DFT results

Formula; Space group; Case; Theory; Remark; Result
InGaZnO4 in the amorphous phase; -; "O atom (bonded to 1 In, 1 Ga and 2 Zn; 3.53 Å from the defect) at interstitial H (charge +1; as a hydroxyl; nearest metals Ga at 2.5 Å, Zn at 2.6 Å, Zn at 2.7 Å, In at 2.7 Å and Zn at 3.1 Å)"; HSE06 on r²SCAN geometries; "such values missed their lab check; a learned potential made the glass"; NQCC C_Q for ¹⁷O 3.52 MHz
COOH* dissociation to CO2* + H* on the CoSi2(110) surface exposing both Co and Si; -; -; optB88-vdW//rev-vdW-DF2; the same calculation in rev-vdW-DF2 missed its lab check; E_a from the adsorbed reactant 0.92 eV
a-In–Ga–Zn–O with cation ratio In:Ga:Zn = 2:1:1; -; "O atom (bonded to 1 Ga and 2 Zn; to 1 In, 1 Ga and 2 Zn without the defect; 1.77 Å from the defect) at interstitial H (charge +1; as a hydroxyl; nearest metals Zn at 2.3 Å, Zn at 2.3 Å, In at 2.6 Å, Ga at 2.8 Å and In at 3.0 Å)"; HSE06 on r²SCAN geometries; "such values missed their lab check; a learned potential made the glass"; NQCC C_Q for ¹⁷O 4.27 MHz
Al_4/h-BN monolayer; -; unreacted with the surface; rev-vdW-DF2; the same calculation in r2SCAN+rVV10 missed its lab check; energy of the heaped or upright form less the flat-lying form -0.01 eV
clean (110) surface of NiAl; -; "C atom (in C4F4; bonded to 2 C, and to Ni and Al of the surface) of reacted hexafluorobutadiene (split into 2 × F (on Al) and C4F4 (on Al and Ni)), coverage 1.08 per nm²"; RPBE ΔSCF on r²SCAN+rVV10 geometries; "its lab check passed, but had no case like this; other products may be lower"; E_B(C 1s) (E_F = 0, calibrated to one experimental line) 284.15 eV
bare Ru(0001) slab; -; "reaction [CH3S]* + Ru(tmm)(CO)3 → [CH3S]Ru(tmm)(CO)2* + CO (Ru(tmm)(CO)3 = tricarbonyl(trimethylenemethane)ruthenium) at a full inhibitor layer of methanethiol (bound by MeSH → CH3S* + ½ H2; 6.3 per nm²), 1.57 nm² cell"; optB88-vdW//r²SCAN+rVV10; "not checked against measurements; the separated products may be too high"; energy of the separated products relative to the separated reactants 1.38 eV
aqueous conversion of [TiO(C7H3NO4)(H2O)3] (pentagonal bipyramidal, singlet, ligand bound by 2 carboxyl O and 1 ring N) to [Ti(C7H3NO4)(OH)2(H2O)] (octahedral, singlet, ligand bound by 2 carboxyl O and 1 ring N); -; "balanced by liquid water; ligand, in any protonation state: dipicolinate"; LC-ωPBE-D3(BJ)/SMD//B3LYP-D4 with no outer waters; not checked against measurements; standard free energy change ΔG° at 25 °C -5.1 kJ mol⁻¹
amorphous Si2N2O slab bearing NH2 (1.7 nm⁻²), OH (3.4 nm⁻²) and NH (3.4 nm⁻²); -; "reaction O-[C3H9Si]* + HfCl4 → O-HfCl3* + [C3H9Si]Cl at a full inhibitor layer of (dimethylamino)trimethylsilane (bound by SiMe3(NMe2) + H* → SiC3H9* + C2H7N; 2.5 per nm²), 1.18 nm² cell, gas at 10 Pa"; transition-state theory on HSE06-D3(BJ)//r²SCAN+rVV10; "not checked against measurements; its edge-sharing tetrahedra may be unusually reactive; one patch of a glass that a learned potential made; the slab has a lower form; with estimated vibrations"; "log10 of the site-normalised net rate (s⁻¹) at 150 °C, parallel reactions not considered -17.4; log10 of the site-normalised net rate (s⁻¹) at 250 °C, parallel reactions not considered -14.3; log10 of the site-normalised net rate (s⁻¹) at 350 °C, parallel reactions not considered -12.3"
dissociation of adsorbed H2 into 2 adsorbed H atoms on Rh(111) at a H precoverage of 13.9 nm⁻²; -; 1.01 nm² cell; harmonic transition-state theory on RPBE//rev-vdW-DF2; the saddle is mainly another motion than the bond's breaking; "log10(k_f/s⁻¹) at 200 °C 12.8; log10(k_f/s⁻¹) at 300 °C 12.7; log10(k_f/s⁻¹) at 400 °C 12.7; log10 k_b (s⁻¹ per site, unit coverages) at 300 °C 7.4; log10 of the reactive uptake coefficient at 300 °C, excluding site blocking by the layer -2.4"
α-cristobalite SiO2(101) slab bearing 4.9 single silanols (≡Si-OH) per square nanometer of surface; -; "band of the symmetric C-H stretch of CH2 bonded to C and N (the lower in wavenumber of 2 such; one mode per cell) at the reacting site after the step O-H* + Hf(NEtMe)4 → O-Hf(NEtMe)3* + HNEtMe, 1.6 nm² cell"; rev-vdW-DF2; the product may have lower forms; ⟨d⟩ of the stretching bonds 1.114 Å
bare (100) face of W; -; one impact of a neutral 8 eV He atom, incident along the normal, on a line that passes 0.55 Å from W at the top and 1.49 Å from W 1.5 Å below the top, slab at 0 K; r²SCAN molecular dynamics; one trajectory, not a mean; "d_max(He) below the top atom of the target (negative above it) -1.08 Å; closest-approach distance r_min of the projectile to any tungsten atom 1.26 Å; highest single-atom tungsten recoil energy in the target 0.44 eV"
gaseous Sc(MeCp)2; -; name: bis(methylcyclopentadienyl)scandium; ωB97X-D3(BJ); -; "min. Sc-C distance (centre to ligand) 2.397 Å; center-to-ligand d_max(Sc–C) 2.477 Å; MeCp-Sc-MeCp angle 165 degrees"
SiMeCl3 adsorbed on amorphous Al2O3 with 7.2 OH per nm²; -; coverage 0.90 per nm², intact; ωB97M-V//r²SCAN+rVV10; "not checked against measurements; one small patch, and a learned potential made the glass; the surface is metastable, as it has a lower form; at best metastable, as a reacted form is lower in r2SCAN+rVV10; a bond of the surface opens"; adsorption energy (negative if bound) -0.91 eV
Cu2O(100) with 5.6 bridging OH per nm² (a model of copper's native oxide); -; "reaction Ru(EtCp)(dmpd) → C14H19Ru* + H* (by C-H scission; Ru(EtCp)(dmpd) = (2,4-dimethylpentadienyl)(ethylcyclopentadienyl)ruthenium), 1.43 nm² cell"; rev-vdW-DF2//r²SCAN+rVV10; "r2SCAN+rVV10 missed its lab check on barriers; crowded by its periodic images"; reaction barrier from the adsorbed state 1.52 eV
a-In–Ga–Zn–O with cation ratio In:Ga:Zn = 1:3:6; -; Zn atom (bonded to 4 O at 1.88 to 2.03 Å), defect-free, quenched sample 3; DFT-r2SCAN; "such values missed their lab check; a learned potential made the glass"; "C_Q (e²qQ/h) of ⁶⁷Zn 24.4 MHz; electric field gradient asymmetry parameter 0.67"
α-AlF3; R-3c; C in an interstitial position (C_i); DFT-HSE06; -; "minimum C–F interatomic distance in charge state +2 1.33 Å; minimum C–F interatomic distance in charge state 0 1.29 Å; minimum C–F interatomic distance in charge state -1 1.40 Å; minimum C–F interatomic distance in charge state -2 1.69 Å"